* IrZn2Ge (P63/mmc), (0001) surface plane, film 4.1 angstroms in thickness: rev-vdW-DF2 (remark: doubtful) work function φ 3.9 eV
* TiWN2 (P3m1), O_N (next to 1 Ti and 3 W), 25% O-doped: optB88-vdW density of electronic states g(E) within roughly 0.4 eV on either side of the Fermi level 0.528 states/eV per atom
* CoO8Cl2, Br_Cl in a sheet, 1 out of 6: r²SCAN+rVV10 total magnetization of the cell 9 μB, highest spin moment of any atom 2.644 μB
* CdBr2, Zn_Cd in a sheet, 1 out of 12: DFT-HSE06 calculated widest band gap in the vicinity of the Fermi level 4.544 eV, calculated gap between the highest occupied and lowest unoccupied levels 4.544 eV
* Sn3Si3N8 (C2), neutral Sn vacancy (site 2 of 2), 28-atom cell: r²SCAN0 calculated widest band gap in the vicinity of the Fermi level 2.685 eV, calculated gap between the highest occupied and lowest unoccupied levels 2.685 eV, total magnetization of the cell 4 μB, highest spin moment of any atom 0.612 μB
* BaTiO3 (Amm2), Cd substituting for Ti, 25% Cd: DFT (LDA) highest spin moment of any atom 0.006 μB
* ZrPd5Ag2 (I4/mmm), (100) surface plane, film 4.0 angstroms in thickness: PET-MAD-S 1.6 (machine-learned potential) surface energy γ 1.6 J m⁻²
* Co3Cu4 (R3m): DFT-PBEsol lowest optical phonon frequency at Γ (imaginary shown as negative) 56.23 cm⁻¹
* U3Si (I4/mcm), (101) surface, 4.8 Å film: PET-OMat-S (machine-learned potential) surface energy γ 1.5 J m⁻²
* Ta4Pt (P-1): DFT-HSE06 mean atomic volume 17 Å³/atom
* LaRhNP (P4/nmm), (100) surface plane, film 7.8 angstroms in thickness: mBEEF work function φ 3.1 eV
* RuB (P-6m2): DFT-PBEsol density of electronic states g(E) within roughly 0.4 eV on either side of the Fermi level 0.301 states/eV per atom
* hexagonal LaH3O3, neutral Li_i, cell size N_atoms = 28: DFT-r2SCAN total magnetization of the cell 1 μB, highest spin moment of any atom 0.028 μB
* CoRhCu2Al4 (Cmm2): DFT-r2SCAN calculated E_gap 0.0 eV
* Pd2NiTe6 (C2/m): r²SCAN-L density of electronic states g(E) within roughly 0.2 eV on either side of the Fermi level 0.463 states/eV per atom
* MgHfO3 (R-3): SevenNet-l3i5 (machine-learned potential) bulk modulus 143 GPa